Task: estimate the r²SCAN result for Cu incorporated on the Au sublattice (Cu_Au) (site 1 of 2) in YAu3 (Pmmn, no. 59) (1 in 24).
Answer: a-axis length 4.999 Å, lattice parameter b 6.189 Å, c 5.094 Å, average distance from the impurity site to the 12 nearest atoms 2.984 Å and relative variation of the volume per atom -0.680 %

Q: What does r²SCAN give for Na substituting for Hf in HfTiRh6 (P4/mmm) (1 in 4)?
A: The a-axis length is 5.480 Å, the c is 3.847 Å, the average distance from the impurity site to the 12 nearest atoms is 2.770 Å and the relative variation of the volume per atom is -0.313 %.

Task: estimate the GGA-PBEsol result for CoPt5 (P4/mmm, no. 123).
Answer: a-axis length 2.722 Å, c 11.62 Å, mass per unit volume 19.94 g cm⁻³, mean nearest-neighbor separation 2.663 Å and shortest interatomic contact 2.604 Å

Task: estimate the r²SCAN result for Ba4As2ClI (P2/m, no. 10).
Answer: a-axis length 8.319 Å, lattice parameter b 4.801 Å and c 8.450 Å

Task: estimate the r²SCAN result for TiVMo2N4 (P-6m2, no. 187).
Answer: a-axis length 2.815 Å and c 11.08 Å

Task: estimate the r²SCAN result for Sn incorporated on the As sublattice (Sn_As) in NaCdAs (Pnma, no. 62) (25% Sn) (remark: doubtful: the k-mesh, or the interpolation on it, may be too coarse).
Answer: a-axis length 7.696 Å, lattice parameter b 4.486 Å and c 8.225 Å

Q: What does r²SCAN give for Pb substituting for Ti (site 2 of 2) in D024 TiPd3 (P63/mmc) (1 in 12)?
A: The a-axis length is 5.530 Å, the c is 9.021 Å, the average distance from the impurity site to the 12 nearest atoms is 2.842 Å and the relative variation of the volume per atom is 1.182 %.

Q: What does r²SCAN give for S incorporated on the Cl sublattice (S_Cl) in Ba4SbTe2Cl (I4/mmm, no. 139) (1 in 5)?
A: The a-axis length is 6.967 Å, the c is 13.96 Å, the average distance from the impurity site to the 6 nearest atoms is 3.309 Å and the relative variation of the volume per atom is -0.502 %.

Q: What does r²SCAN give for Al substituting for Ge (site 1 of 2) in LaGe2TaO8 (I-4) (1 in 4)?
A: The a-axis length is 4.935 Å, the c is 11.08 Å, the average distance from the impurity site to the 4 nearest atoms is 1.794 Å and the relative variation of the volume per atom is -0.570 %.

Q: What does r²SCAN give for Mn incorporated on the Al sublattice (Mn_Al) in GaAlNP (Pmn2_1, no. 31) (12.5% Mn)?
A: The a-axis length is 3.418 Å, the lattice parameter b is 6.240 Å, the c is 5.675 Å, the average distance from the dopant atom to the nearest neighboring atom is 2.003 Å and the relative variation of the volume per atom is -0.716 %.

Task: estimate the r²SCAN result for ordered In0.25Ga0.75Sb (Pmm2, no. 25).
Answer: a-axis length 4.409 Å, lattice parameter b 8.835 Å and c 6.229 Å

Task: estimate the r²SCAN result for Zr incorporated on the La sublattice (Zr_La) (site 1 of 2) in lanthanum aluminum germanide (P6_3/mmc, no. 194) (1 in 12).
Answer: a-axis length 4.273 Å, c 17.62 Å, average distance from the impurity site to the 12 nearest atoms 3.210 Å and relative variation of the volume per atom -2.051 %

Task: estimate the r²SCAN result for P incorporated on the N sublattice (P_N) (next to 1 In, 2 Sc and 3 Y) in Y3Sc3In2N8 (P2/m, no. 10) (1 in 16).
Answer: a-axis length 5.797 Å, lattice parameter b 3.375 Å, c 11.12 Å, average distance from the impurity site to the 6 nearest atoms 2.561 Å and relative variation of the volume per atom 3.901 %

Q: What does r²SCAN give for silver selenide (Pnma, no. 62)?
A: The a-axis length is 7.162 Å, the lattice parameter b is 4.891 Å, the c is 6.988 Å, the mass per unit volume is 7.996 g cm⁻³, the mean nearest-neighbor separation is 2.712 Å and the shortest interatomic contact is 2.658 Å.
Experiment gives Ag2Se (P212121) a density of 8 g/cm³.

Task: estimate the r²SCAN result for MgRuAs (P4/nmm, no. 129).
Answer: a-axis length 4.145 Å and c 5.927 Å

Task: estimate the r²SCAN result for Ni incorporated on the In sublattice (Ni_In) in hexagonal yttrium indium oxide (P6_3cm, no. 185) (1 in 6).
Answer: a-axis length 6.238 Å, c 12.20 Å, average distance from the impurity site to the 5 nearest atoms 1.975 Å and relative variation of the volume per atom -2.157 %